the transition state of the gas-phase ligand exchange RhCl3 + Al(N(CH3)2)3 → Rh(N(CH3)2)Cl2 + Al(N(CH3)2)2Cl (elementary reaction 2 of 2 in the spin-singlet route) was studied in ωB97X-D3(BJ) (remark: spin-contaminated), where its absolute value of the imaginary frequency equals 294 1/cm, its total Hirshfeld charge of the reactant 1 fragment equals -0.28 e and its absolute net spin population of the first-reactant fragment equals 0.57.

Within r²SCAN, S trapped at a vacancy in Ta (P42/mnm) (the lowest of the inequivalent Ta sites, S next to 8 Ta) is found to have a S vibrational energy ħω (lowest of three modes, frozen host lattice) of 23 meV, a S vibrational energy ħω (middle of three modes, frozen host lattice) of 30 meV and an energy of the highest of the three local vibrational modes of S in a frozen host lattice of 32 meV.

Within LDA, antipolar orthorhombic (Pbca) ZrO2 with Be on 3.12% of the cation sites and compensating vacancies on 1.56% of the O sites (clamped to the polar phase's (001) plane at 0% biaxial strain, in its own lowest orientation, one quasi-random Zr31BeO63 cell) (remark: not checked against measurements) is found to have a pseudocubic short-axis length of 4.979 Å, a second-longest pseudocubic lattice parameter of 5.034 Å and a max(a_pc, b_pc, c_pc) of 5.208 Å.

Within optB88-vdW//rev-vdW-DF2, the reaction Ni(CH2CHCH2)(Cp)* → Ni(Cp)* + CH2CHCH2* on Ni/Si-terminated NiSi(111) precovered with 2.6 H per nm² (in-plane cell area 1.16 nm²) (remark: the same calculation in rev-vdW-DF2 missed its lab check on clean surfaces' barriers; the layer rearranges into a higher form than its reference, and a lower one may exist; the barrier may be too high, as the path starts above the reactants' lowest state) is found to have an activation energy (E_a) relative to the adsorbed reactant state of 0.92 eV.

The Nb–La complex (Nb_Hf–La_Hf) in baddeleyite-type HfO2 (charge +2, spin 1, about C1 symmetry, nucleus: O with 1 O at 2.09 Å and 4 Hf at 2.20 to 2.51 Å, 8.06 Å from the atom with the most spin) was studied in r2SCAN on HSE06 geometries (remark: in a test radical the isotropic part was over 25% off the all-electron value), where its isotropic ¹⁷O HFCC equals -47.5 MHz and its anisotropic ¹⁷O hyperfine coupling constant b (A∥ = a + 2b) equals -37.0 MHz.

Os2Al3 (I4/mmm) was studied in RPBE on rescaled r2SCAN geometries (remark: not checked against measurements), where its area-normalised bulk conductance in the ballistic limit ([1-10] direction, 300 K) equals 0.557 ×10¹⁵ S/m².

the pre-reactive complex for the oxidative addition reaction W(CO)5 + HF → WHF(CO)5 in the gas phase (total electron spin 0) was studied in PW6B95-D3(BJ)//ωB97X-D3(BJ) (remark: not checked against measurements), where its enthalpy minus the summed enthalpies of the isolated reactants, all at 298 K equals -42.7 kJ mol⁻¹.

Within rev-vdW-DF2 on r2SCAN+rVV10 geometries, one Ti atom on a free-standing pristine MoSe2 monolayer with the trigonal prismatic 1H structure (remark: the same calculation in r2SCAN+rVV10 missed its lab check; the saddle is unconfirmed; the highest hop lies on one face, not in the crossing) is found to have a transition-state energy for penetration relative to the free atom of -1.86 eV.